Calculated properties

Q: What does r2SCAN give for Ca₂YInO (calcium yttrium indium oxide) (#123)?
A: The mean net atomic charge of Ca from Bader analysis is 1.31 e, the mean net atomic charge of Y from Bader analysis is 1.51 e, the mean net atomic charge of In from Bader analysis is -2.56 e and the mean net atomic charge of O from Bader analysis is -1.56 e.

Task: estimate the r²SCAN+rVV10 result for SeAtBr (#1).
Answer: mean net atomic charge of Se from Bader analysis 0.09 e, mean net atomic charge of At from Bader analysis 0.24 e and mean net atomic charge of Br from Bader analysis -0.33 e

Task: estimate the r2SCAN result for intermetallic Hf₃TiPd₁₂ (#123).
Answer: mean net atomic charge of Hf from Bader analysis 1.85 e, mean net atomic charge of Ti from Bader analysis 1.55 e and mean net atomic charge of Pd from Bader analysis -0.59 e

Q: What does r²SCAN+U give for FrK2VO4 (I-42m)?
A: The mean net atomic charge of Fr from Bader analysis is 0.88 e, the mean net atomic charge of K from Bader analysis is 0.85 e, the mean net atomic charge of V from Bader analysis is 2.24 e and the mean net atomic charge of O from Bader analysis is -1.20 e.

Q: What does r²SCAN+rVV10 give for KZnInBr₄ (potassium zinc indium bromide) (#11)?
A: The mean net atomic charge of K from Bader analysis is 0.85 e, the mean net atomic charge of Zn from Bader analysis is 0.99 e, the mean net atomic charge of In from Bader analysis is 0.77 e and the mean net atomic charge of Br from Bader analysis is -0.65 e.

Task: estimate the r2SCAN result for NbV2Ga3 (Cmmm).
Answer: mean net atomic charge of Nb from Bader analysis 0.56 e, mean net atomic charge of V from Bader analysis 0.64 e and mean net atomic charge of Ga from Bader analysis -0.61 e

Task: estimate the r2SCAN result for intermetallic ZrAuZn (#71).
Answer: mean net atomic charge of Zr from Bader analysis 1.39 e, mean net atomic charge of Au from Bader analysis -1.27 e and mean net atomic charge of Zn from Bader analysis -0.11 e

Task: estimate the r2SCAN result for BaAu10In (Pmmm).
Answer: mean net atomic charge of Ba from Bader analysis 1.43 e, mean net atomic charge of Au from Bader analysis -0.22 e and mean net atomic charge of In from Bader analysis 0.74 e

Task: estimate the r2SCAN result for intermetallic Ni₁₅RhZn₄ (#123).
Answer: mean net atomic charge of Ni from Bader analysis -0.06 e, mean net atomic charge of Rh from Bader analysis -0.29 e and mean net atomic charge of Zn from Bader analysis 0.31 e

Task: estimate the r²SCAN+U result for RbK₂Cu₂F₇ (rubidium potassium copper fluoride) (#139).
Answer: mean net atomic charge of Rb from Bader analysis 0.90 e, mean net atomic charge of K from Bader analysis 0.89 e, mean net atomic charge of Cu from Bader analysis 1.44 e and mean net atomic charge of F from Bader analysis -0.80 e

Q: What does r²SCAN+rVV10 give for intermetallic BaZnBi₃ (#31)?
A: The mean net atomic charge of Ba from Bader analysis is 1.26 e, the mean net atomic charge of Zn from Bader analysis is 0.06 e and the mean net atomic charge of Bi from Bader analysis is -0.44 e.

Task: estimate the r2SCAN result for Ba₂CaIn₂O₆ (barium calcium indium oxide) (#139).
Answer: mean net atomic charge of Ba from Bader analysis 1.53 e, mean net atomic charge of Ca from Bader analysis 1.62 e, mean net atomic charge of In from Bader analysis 1.85 e and mean net atomic charge of O from Bader analysis -1.40 e

Task: estimate the r²SCAN+rVV10 result for Al₂P₂Se₆ (#146).
Answer: mean net atomic charge of Al from Bader analysis 2.20 e, mean net atomic charge of P from Bader analysis 0.39 e and mean net atomic charge of Se from Bader analysis -0.86 e

Q: What does r²SCAN+rVV10 give for RbAgSnCl₆ (rubidium silver tin chloride) (#163)?
A: The mean net atomic charge of Rb from Bader analysis is 0.89 e, the mean net atomic charge of Ag from Bader analysis is 0.64 e, the mean net atomic charge of Sn from Bader analysis is 2.15 e and the mean net atomic charge of Cl from Bader analysis is -0.61 e.

Task: estimate the r2SCAN result for La8AgSn2 (C2/m).
Answer: mean net atomic charge of La from Bader analysis 0.71 e, mean net atomic charge of Ag from Bader analysis -1.88 e and mean net atomic charge of Sn from Bader analysis -1.91 e

Task: estimate the r2SCAN result for YMn2BC (Cm).
Answer: mean net atomic charge of Y from Bader analysis 1.81 e, mean net atomic charge of Mn from Bader analysis 0.45 e, mean net atomic charge of B from Bader analysis -1.09 e and mean net atomic charge of C from Bader analysis -1.63 e

Q: What does r2SCAN give for intermetallic ScGa (#123)?
A: The mean net atomic charge of Sc from Bader analysis is 1.34 e and the mean net atomic charge of Ga from Bader analysis is -1.34 e.

Task: estimate the r²SCAN+rVV10 result for CaLaAsS (#160).
Answer: mean net atomic charge of Ca from Bader analysis 1.48 e, mean net atomic charge of La from Bader analysis 1.75 e, mean net atomic charge of As from Bader analysis -1.77 e and mean net atomic charge of S from Bader analysis -1.46 e

Q: What does r²SCAN+U give for K₂VO(P₂O₇) (#100)?
A: The mean net atomic charge of K from Bader analysis is 0.89 e, the mean net atomic charge of V from Bader analysis is 2.16 e, the mean net atomic charge of P from Bader analysis is 3.87 e and the mean net atomic charge of O from Bader analysis is -1.46 e.

Q: What does r2SCAN give for intermetallic NbPtAu (#63)?
A: The mean net atomic charge of Nb from Bader analysis is 1.36 e, the mean net atomic charge of Pt from Bader analysis is -0.90 e and the mean net atomic charge of Au from Bader analysis is -0.46 e.

Q: What does r²SCAN+U give for MnSc6O12 (R-3)?
A: The mean net atomic charge of Mn from Bader analysis is 2.04 e, the mean net atomic charge of Sc from Bader analysis is 2.11 e and the mean net atomic charge of O from Bader analysis is -1.22 e.

Task: estimate the r2SCAN result for TiTaSn (I4/mmm).
Answer: mean net atomic charge of Ti from Bader analysis 1.18 e, mean net atomic charge of Ta from Bader analysis 0.11 e and mean net atomic charge of Sn from Bader analysis -1.29 e

Q: What does r2SCAN give for intermetallic Ti₄Mn₃Ru (#123)?
A: The mean net atomic charge of Ti from Bader analysis is 1.19 e, the mean net atomic charge of Mn from Bader analysis is -1.06 e and the mean net atomic charge of Ru from Bader analysis is -1.56 e.

Task: estimate the r2SCAN result for intermetallic CaYPd₄Al₂ (#187).
Answer: mean net atomic charge of Ca from Bader analysis 1.40 e, mean net atomic charge of Y from Bader analysis 1.78 e, mean net atomic charge of Pd from Bader analysis -1.53 e and mean net atomic charge of Al from Bader analysis 1.48 e

Q: What does r2SCAN give for V2Mn3Ru3 (R3m)?
A: The mean net atomic charge of V from Bader analysis is 1.04 e, the mean net atomic charge of Mn from Bader analysis is 0.37 e and the mean net atomic charge of Ru from Bader analysis is -1.07 e.

Q: What does r2SCAN give for TlSO₃Cl (#166)?
A: The mean net atomic charge of Tl from Bader analysis is 0.89 e, the mean net atomic charge of S from Bader analysis is 3.59 e, the mean net atomic charge of Cl from Bader analysis is -0.40 e and the mean net atomic charge of O from Bader analysis is -1.36 e.

Task: estimate the r2SCAN result for Sc2ZrNi4Ge4 (Immm).
Answer: mean net atomic charge of Sc from Bader analysis 1.57 e, mean net atomic charge of Zr from Bader analysis 1.58 e, mean net atomic charge of Ni from Bader analysis -0.40 e and mean net atomic charge of Ge from Bader analysis -0.78 e

Q: What does r2SCAN give for Pr₂Pt₃Si₅ (praseodymium platinum silicide) (#72)?
A: The mean net atomic charge of Pr from Bader analysis is 1.60 e, the mean net atomic charge of Pt from Bader analysis is -1.70 e and the mean net atomic charge of Si from Bader analysis is 0.38 e.

Task: estimate the r2SCAN result for Y2Ti3Sn4 (Pnma).
Answer: mean net atomic charge of Y from Bader analysis 1.55 e, mean net atomic charge of Ti from Bader analysis 1.10 e and mean net atomic charge of Sn from Bader analysis -1.60 e

Q: What does r2SCAN give for intermetallic La₂Cu₄InSn₃ (#115)?
A: The mean net atomic charge of La from Bader analysis is 1.51 e, the mean net atomic charge of Cu from Bader analysis is -0.45 e, the mean net atomic charge of In from Bader analysis is -0.06 e and the mean net atomic charge of Sn from Bader analysis is -0.39 e.

Q: What does r2SCAN give for Zr₂AgC (zirconium silver carbide) (#166)?
A: The mean net atomic charge of Zr from Bader analysis is 1.61 e, the mean net atomic charge of Ag from Bader analysis is -1.01 e and the mean net atomic charge of C from Bader analysis is -2.20 e.

Q: What does r2SCAN give for CeCd(PO₄)₂ (#119)?
A: The mean net atomic charge of Ce from Bader analysis is 2.55 e, the mean net atomic charge of Cd from Bader analysis is 1.50 e, the mean net atomic charge of P from Bader analysis is 3.87 e and the mean net atomic charge of O from Bader analysis is -1.47 e.